Computed values

amorphous SiO2 with 4.1 OH per nm², reaction O-H* + O-GeF3* → (O)2GeF2* + HF (later ligand exchange; following O-H* + GeF4 → O-GeF3* + HF; the grafted Ge is bonded to one O and one OH of the surface), 1.45 nm² cell / ωB97M-V//r²SCAN+rVV10 with a CCSD(T) cluster correction (remark: r2SCAN+rVV10 missed its lab check on barriers; one patch of a glass that a learned potential made) / forward activation energy: 1.08 eV / reverse activation energy from the adsorbed products: 0.72 eV